r2SCAN run on Ba2Rh3Pb [R-3m, #166] finished: formation enthalpy = -0.30 eV per atom
r²SCAN+rVV10 run on CsNaCdTe2 [I-4m2, #119] finished: magnetization M = 0.00 μ_B/atom
r²SCAN+U run on NiOs2O6 [R3, #146] finished: magnetization M = 0.22 μ_B/atom
r2SCAN run on Ca3OsH6 [Cmc21, #36] finished: magnetization M = 0.00 μ_B/atom
r2SCAN run on HfNi4Ir [F-43m, #216] finished: density = 13.49 g/cm3, energy relative to the most stable decomposition products = -1 meV per atom, cohesive energy Ec = 5.76 eV per atom, DOS at EF = 0.63 per eV per atom
r2SCAN run on ThMnCo4 [F-43m] finished: magnetization M = 1.54 μ_B/atom
r²SCAN+rVV10 run on ZrSnS4 [P-3m1, #164] finished: magnetization M = 0.00 μ_B/atom
r²SCAN+rVV10 run on CsCrAs [P4/nmm, #129] finished: density = 5.10 g/cm3, energy relative to the most stable decomposition products = 1 meV per atom, cohesive energy Ec = 2.96 eV per atom, DOS at EF = 0.36 per eV per atom